AlWNb6 (Pm-3), cadmium at the aluminum position (CdAl), 1/4 substitution
functional: PET-OMAD-S (machine-learned potential)
substitution energy: 1.26 eV

SnZn4Au3Ca2 (C222), indium at the gold position (InAu) (8-fold site), 1/9 substitution
functional: HSE06
substitution energy: 0.50 eV

fluorite-type In2Au, arsenic at the gold position (AsAu), 1/8 substitution
functional: MACE-MPA-0 (machine-learned potential)
substitution energy: 0.72 eV

Nb3Te4 (P6_3/m), chlorine at the tellurium position (ClTe) (6-fold site), 1/16 substitution
functional: r2SCAN
remark: doubtful
substitution energy: -0.36 eV

Cd3ZnSe4 (P-43m), vanadium at the zinc position, 1/4 substitution
functional: r2SCAN
substitution energy: 0.89 eV

Hg2Cd3MgTe6 (P1), zinc at the mercury position (ZnHg) (site 1 of 2), 1/4 substitution
functional: HSE06
remark: doubtful: it includes the strain energy of another functional's geometry
substitution energy: -0.60 eV

Sc2C (P-3m1), calcium at the scandium position (CaSc), 1/18 substitution
functional: MACE-MPA-0 (machine-learned potential)
substitution energy: 1.18 eV

GeCu2O4 (C2/c), titanium at the germanium position (TiGe), 1/4 substitution
functional: r²SCAN+rVV10
substitution energy: -4.24 eV

Al5Mo (R-3c), magnesium at the molybdenum position (MgMo), 1/8 substitution
functional: optB88-vdW
remark: doubtful: it includes the strain energy of another functional's geometry
substitution energy: 2.45 eV

pyrite-type PdN2, arsenic at the palladium position (AsPd), 1/16 substitution
functional: r2SCAN
remark: doubtful
substitution energy: 2.26 eV

anticotunnite Mg2Si, silver at the magnesium position (AgMg) (12-fold site), 1/16 substitution
functional: HSE06
remark: doubtful: it includes the strain energy of another functional's geometry
substitution energy: 0.36 eV

PbTa2K3O9 (P-3m1), barium at the potassium position (BaK) (site 1 of 2), 1/6 substitution
functional: vdW-DF-cx
remark: doubtful: it includes the strain energy of another functional's geometry
substitution energy: -4.66 eV

Ni2AgIn (P-6m2), Hg substituting for Ag (site 2 of 3), 1 in 9
functional: r²SCAN+SOC
remark: doubtful: it includes the strain energy of another functional's geometry
substitution energy: -0.58 eV

GaSc3CN (P-3m1), tungsten at the scandium position (WSc) (next to 3 C), 1/18 substitution
functional: mBEEF
remark: doubtful: it includes the strain energy of another functional's geometry
substitution energy: -1.69 eV

CdPbSe2 (C2/m), aluminum at the lead position (AlPb) (site 1 of 2), 1/12 substitution
functional: PBEsol
remark: doubtful
substitution energy: 0.12 eV

VTe2 (P-3m1), Pt substituting for V, 1 in 9
functional: PET-OMat-S (machine-learned potential)
remark: doubtful: it includes the strain energy of another functional's geometry
substitution energy: -0.37 eV